DFT results

compound  space group  system  theory  remark  result
rhombohedral BaCu₄As₂ (barium copper arsenide)  R3̄m  tin substitutional on arsenic, 1/8 substitution  HSE06  -  density of electronic states g(E) within roughly 0.4 eV on either side of the Fermi level 0.164 states/eV per atom
hexagonal ZrTaAlC (zirconium tantalum aluminum carbide)  P6₃mc  oxygen substitutional on carbon, 25% O doping  r2SCAN-L  -  density of electronic states g(E) within roughly 0.4 eV on either side of the Fermi level 0.327 states/eV per atom
triclinic YRuAl₁₁ intermetallic  P1̄  neutral yttrium-on-aluminum antisite defect (next to 10 Al), 26-site supercell  HISS  -  density of electronic states g(E) within roughly 0.4 eV on either side of the Fermi level 0.336 states/eV per atom
monoclinic Ta₃NbMoS₁₀ (tantalum niobium molybdenum sulfide)  Cm  chlorine substitutional on sulfur (site 7 of 10), 1/30 substitution  HISS  doubtful: the average over energy may be far from the value at the Fermi level itself, and can even change the other way  density of electronic states g(E) within roughly 0.4 eV on either side of the Fermi level 0.427 states/eV per atom
cubic V₂W intermetallic  Fd3̄m  molybdenum substitutional on vanadium, 1/16 substitution  r2SCAN  -  density of electronic states g(E) within roughly 0.4 eV on either side of the Fermi level 0.697 states/eV per atom
tetragonal SrLa₂Ag intermetallic  P4mm  neutral lanthanum vacancy defect (next to 4 Ag, 8 La and 1 Sr), 32-site supercell  HSE06  -  density of electronic states g(E) within roughly 0.4 eV on either side of the Fermi level 0.938 states/eV per atom
hexagonal ScV₃B₈ (scandium vanadium boride)  P6/mmm  neutral vanadium-on-scandium antisite defect, 48-site supercell  r2SCAN+rVV10  -  density of electronic states g(E) within roughly 0.4 eV on either side of the Fermi level 0.349 states/eV per atom
monoclinic LaPd₆Cu₆ intermetallic  C2/m  neutral nitrogen at an interstitial site, 26-site supercell  r2SCAN  -  density of electronic states g(E) within roughly 0.4 eV on either side of the Fermi level 0.387 states/eV per atom
tetragonal CaIr₂Sn₂ intermetallic  P4/nmm  neutral iridium vacancy defect (4-fold site), 30-site supercell  HSE06  -  density of electronic states g(E) within roughly 0.4 eV on either side of the Fermi level 0.394 states/eV per atom
211 MAX phase V₂AlC  -  neutral nitrogen at an interstitial site, 32-site supercell  LDA  -  density of electronic states g(E) within roughly 0.4 eV on either side of the Fermi level 0.550 states/eV per atom
monoclinic Y₄GaTeSe₂  P2/m  neutral gallium-on-tellurium antisite defect, 32-site supercell  r2SCAN  -  density of electronic states g(E) within roughly 0.4 eV on either side of the Fermi level 0.342 states/eV per atom
orthorhombic CaCu₂GaGe (calcium copper gallium germanide)  Imm2  -  MS-PBEl  -  density of electronic states g(E) within roughly 0.4 eV on either side of the Fermi level 0.365 states/eV per atom
Ta₂GaC MAX phase  -  zinc substitutional on gallium, 1/8 substitution  r2SCAN  -  density of electronic states g(E) within roughly 0.4 eV on either side of the Fermi level 0.335 states/eV per atom
orthorhombic TaMoNb₄W₁₀ intermetallic  Amm2  -  r2SCAN  -  density of electronic states g(E) within roughly 0.4 eV on either side of the Fermi level 0.447 states/eV per atom; energy relative to the composition-weighted average of TaNb₂W₅ and MoNb₂W₅ in their Cmcm forms -0.627 meV/atom
Ag3Al5  P-4m2  Pd substituting for Ag (next to 4 Ag and 8 Al), 1 in 12  HSE06  -  density of electronic states g(E) within roughly 0.4 eV on either side of the Fermi level 0.320 states/eV per atom
orthorhombic Pd₃S (palladium sulfide)  Cmcm  antimony substitutional on palladium (10-fold site), 2.08% Sb doping  LDA  doubtful: the average over energy may be far from the value at the Fermi level itself, and can even change the other way  density of electronic states g(E) within roughly 0.4 eV on either side of the Fermi level 0.563 states/eV per atom
A15 V₃Au  -  lutetium substitutional on gold, 25% Lu doping  PBEsol  -  density of electronic states g(E) within roughly 0.4 eV on either side of the Fermi level 1.284 states/eV per atom
monoclinic Ge₃BiGaTe₆  Cm  neutral tellurium vacancy defect (site 2 of 6), 33-site supercell  HSE06  -  density of electronic states g(E) within roughly 0.4 eV on either side of the Fermi level 0.259 states/eV per atom
orthorhombic Pd₂Au₃In intermetallic  Fddd  gallium substitutional on indium, 16.7% Ga doping  r2SCAN  -  density of electronic states g(E) within roughly 0.4 eV on either side of the Fermi level 0.321 states/eV per atom
orthorhombic WMoCrC₃ (tungsten molybdenum chromium carbide)  Amm2  -  LDA  -  density of electronic states g(E) within roughly 0.4 eV on either side of the Fermi level 0.268 states/eV per atom
orthorhombic CuAsSe  Pnma  neutral copper self-interstitial, 24-site supercell  HSE06  -  density of electronic states g(E) within roughly 0.4 eV on either side of the Fermi level 0.096 states/eV per atom
tetragonal Pt₅PbSi (platinum lead silicide)  P4/mmm  neutral platinum vacancy defect (11-fold site), 28-site supercell  HSE06  -  density of electronic states g(E) within roughly 0.4 eV on either side of the Fermi level 0.154 states/eV per atom
rhombohedral CoPd₂Ni₄ intermetallic  R3m  -  PBEsol  -  density of electronic states g(E) within roughly 0.4 eV on either side of the Fermi level 1.405 states/eV per atom; spin polarization P close to the Fermi level -62.27 %; maximum local spin moment 1.841 μ_B
HfZrCN  I-4m2  neutral Hf-on-Zr antisite (next to 4 C and 2 N), 32-atom cell  HSE06  -  density of electronic states g(E) within roughly 0.4 eV on either side of the Fermi level 0.199 states/eV per atom
tetragonal Co₆AlGe (cobalt aluminum germanide)  P4/mmm  neutral cobalt vacancy defect (site 3 of 3), 32-site supercell  r2SCAN  -  density of electronic states g(E) within roughly 0.4 eV on either side of the Fermi level 0.680 states/eV per atom; spin polarization P close to the Fermi level -53.66 %; net μ_spin per cell 34.49 μ_B; maximum local spin moment 2.058 μ_B
Nb2TaW6  C2/m  -  r2SCAN-L  -  density of electronic states g(E) within roughly 0.4 eV on either side of the Fermi level 0.476 states/eV per atom
monoclinic Zr₂Ti₃NbN₆ (zirconium titanium niobium nitride)  Pm  neutral zirconium-on-titanium antisite defect (site 3 of 3), 24-site supercell  r2SCAN  -  density of electronic states g(E) within roughly 0.4 eV on either side of the Fermi level 0.375 states/eV per atom
tetragonal TaMo₃ intermetallic  P4/mmm  neutral molybdenum vacancy defect (site 1 of 4), 32-site supercell  PBEsol  -  density of electronic states g(E) within roughly 0.4 eV on either side of the Fermi level 0.636 states/eV per atom
orthorhombic PtAl₃ intermetallic  Cmcm  -  HSE06  -  density of electronic states g(E) within roughly 0.4 eV on either side of the Fermi level 0.231 states/eV per atom
Zr4Ru  P-1  -  HSE06  -  density of electronic states g(E) within roughly 0.4 eV on either side of the Fermi level 0.833 states/eV per atom
Mn2Ir2Co2GaSi  P-4m2  Ge substituting for Ga, 1 in 4  r2SCAN+rVV10  -  density of electronic states g(E) within roughly 0.4 eV on either side of the Fermi level 0.342 states/eV per atom; spin polarization P close to the Fermi level 65.29 %; net μ_spin per cell 37.33 μ_B; maximum local spin moment 3.519 μ_B
cubic TiNi₄Cu intermetallic  F4̄3m  molybdenum substitutional on titanium, 1/4 substitution  HISS  -  density of electronic states g(E) within roughly 0.4 eV on either side of the Fermi level 0.457 states/eV per atom